First-principles data

Crystal, Symmetry, Functional, Volume [Å³/atom]
YNiPb3, Cmmm, LAK, 27.9